Calculated properties

Formula	Symmetry	Case	Functional	Maximum local spin moment [Bohr magnetons]	experiment
K2NaCrH6	Fm-3m	-	DFT-r2SCAN	3.024	-
manganese tin sulfide (Mn2SnS6)	#12	-	DFT-HSE06	3.466	-
chromium cobalt gallium sulfide (Cr4CoGaS8)	#216	P_{S} defect (next to 1 Co and 3 Cr), substitution level 1/32	HSE12s	3.226	-
AsNiO4	#109	-	GAM	0.826	-
CrO5P	#85	2D form, number of layers: 2	DFT-r2SCAN	1.110	-
alpha-FeSO4	Cmcm	-	r²SCAN+rVV10	3.537	ordered moment 4.1 μB (CrVO4 type, for Fe)
calcium vanadium oxide (Ca2VO3)	#71	-	SOGGA	2.350	-
nickel rhenium oxide (NiRe2O8)	#164	-	r²SCAN+rVV10	1.707	-